Simulation summary

Crystal, Space group, System, Method, Remark, Result, observed
Ba2RuIrGa6, Fm-3m, "Pd substituting for Ru, 1 in 4", r2SCAN, doubtful, ΔE_sub -0.4 eV, -
4Hb-tantalum diselenide, -, "point defect Si_Se (site 1 of 2), sublattice concentration 1/24", rVV10, -, ΔE_sub 2.1 eV, -
NaCl-type uranium arsenide, -, -, r2SCAN+SOC, -, theoretical band-gap energy 0.0 eV, "band gap = 0 eV (a metal, no gap)"
monoclinic N3 Ta1 Zn2, C2/m, -, PET-OMAD-S (machine-learned potential), -, atomic volume 10 Å^3/atom, -
Sn3As2Se6, P-3, "Sb substituting for Sn (6-fold site), 1 in 9", HSE06, -, theoretical width of the largest electronic gap close to E_F 0.266 eV; theoretical HOMO-LUMO energy gap ΔE_HL 0.000 eV, -
Nb2Mo2S3Se5, Cm, "sheet, 1 layer", HSE06+D3(BJ), -, theoretical minimum direct band gap 0.524 eV, -
tetragonal Al2 As1 P1, I-42d, -, MACE-MPA-0 (machine-learned potential), without LO-TO splitting, highest phonon wavenumber at q = 0 (without LO–TO splitting) 399 cm⁻¹, -
VRh3, Pm-3m, -, PBEsol, -, E_f -0.4 eV/atom, -